r2SCAN predicts that a (010)-oriented surface of NaCuZr2F11 in P-1, no. 2 (outermost layer half a layer of CuF2, subsurface F) has a γ_surf of 0.46 J/m^2.

r2SCAN+rVV10 gives a (0001)-oriented surface of BaCa2P2 in P-3m1, no. 164 (outermost layer Ca, subsurface P, from the bulk band edges) an ionization potential of 3.18 eV.

r2SCAN with HSE06 band edges predicts that Zr vacancy in BaZrO3 in I4/mcm (in the growth that favours it most) has a defect formation energy with EF halfway between the VBM and CBM of 2.34 eV.

r2SCAN gives the (013) surface of Cu2ZrF8 in I222 (ending in F over F and F, from the bulk band edges) an EA of 6.65 eV.

DD-RSH-CAM predicts that a Si dopant on a Ga site in ZnGaAsS in R3m, no. 160 has a charge-state transition level (+/0) referenced to the VBM of 2.17 eV and a charge-state transition level (+/0) under the CBM of 0.02 eV.

r2SCAN gives a neutral vanadium monovacancy in A15 V3Au in Pm-3n, no. 223 (V-rich chemical potentials) a formation energy of the unrelaxed defect of 2.32 eV and a total moment difference (final − initial) of 2.4 μB.

r2SCAN predicts that a (01-15)-oriented surface of 3R-YCuO2 (outermost layer half a layer of YO2, subsurface Cu, from the bulk band edges) has an ionization potential of 5.20 eV.

r2SCAN gives the Al–Ti exchange defect in Ti5Al2C3 in R-3m, no. 166 (charge: 0) a defect formation energy E_form of a closely spaced antisite pair of 3.06 eV.